Simulation summary

the Cl dopant at the O site of amorphous In-Ga-O with cation ratio In:Ga = 1:5 (site mean) was studied in HSE06 (relaxed in HSE06) (remark: a learned potential made the glass; not checked against measurements), where its energy of the oxygen vacancy filling reaction with half a molecule of Cl2 (defect charge 0 unfilled and +1 filled, Fermi level at the conduction band minimum, negative if favoured) equals -1.50 eV.
Cl on O's site in amorphous In-Ga-Zn oxide (In:Ga:Zn = 4:2:3) (at an O site originally bonded to Ga at 1.82 Å, Zn at 1.97 Å, Zn at 2.02 Å, In at 2.26 Å) was studied in HISS (remark: a learned potential made the glass; not checked against measurements; one site in one model; includes a lasting rearrangement of the glass), where its energy of the oxygen vacancy filling reaction with half a molecule of Cl2 (defect charge 0 unfilled and +1 filled, Fermi level at the conduction band minimum, negative if favoured) equals -1.96 eV and its energy of the oxygen vacancy filling reaction with half a molecule of Cl2 (defect charge +2 unfilled and +1 filled, Fermi level at the conduction band minimum, negative if favoured) equals -2.09 eV.
Within HSE06 (relaxed in HSE06), the F dopant at the O site of amorphous Ga-Zn-O with cation ratio Ga:Zn = 1:5 (O site originally coordinated by four Zn atoms at 1.82, 2.05, 2.12 and 2.18 Å) (remark: a learned potential made the glass; not checked against measurements; one site in one model) is found to have an energy of the oxygen vacancy filling reaction with half a molecule of F2 (defect charge 0 unfilled and +1 filled, Fermi level at the conduction band minimum, negative if favoured) of -4.19 eV.
Within HISS, the chlorine-on-oxygen substitutional defect in amorphous indium-gallium-zinc oxide (In:Ga:Zn molar ratio of 3:1:1) (oxygen site, original nearest neighbors: Ga 1.83 Å, In 2.07 Å, In 2.20 Å) (remark: a learned potential made the glass; not checked against measurements; one site in one model; includes a lasting rearrangement of the glass) is found to have an energy of the oxygen vacancy filling reaction with half a molecule of Cl2 (defect charge 0 unfilled and +1 filled, Fermi level at the conduction band minimum, negative if favoured) of -2.02 eV and an energy of the oxygen vacancy filling reaction with half a molecule of Cl2 (defect charge +2 unfilled and +1 filled, Fermi level at the conduction band minimum, negative if favoured) of -2.98 eV.
Within r²SCAN, the Cl dopant at the O site of amorphous Ga-Zn-O with cation ratio Ga:Zn = 1:2 (site mean) (remark: a learned potential made the glass; not checked against measurements) is found to have an energy of the oxygen vacancy filling reaction with half a molecule of Cl2 (defect charge 0 unfilled and +1 filled, Fermi level at the conduction band minimum, negative if favoured) of -2.20 eV and an energy of the oxygen vacancy filling reaction with half a molecule of Cl2 (defect charge +2 unfilled and +1 filled, Fermi level at the conduction band minimum, negative if favoured) of -2.53 eV.
the Cl dopant at the O site of amorphous In-Zn-O with cation ratio In:Zn = 1:5 (site mean) was studied in r²SCAN (remark: a learned potential made the glass; not checked against measurements; the sites that gave a value needn't be typical), where its energy of the oxygen vacancy filling reaction with half a molecule of Cl2 (defect charge 0 unfilled and +1 filled, Fermi level at the conduction band minimum, negative if favoured) equals -2.78 eV and its energy of the oxygen vacancy filling reaction with half a molecule of Cl2 (defect charge +2 unfilled and +1 filled, Fermi level at the conduction band minimum, negative if favoured) equals -2.12 eV.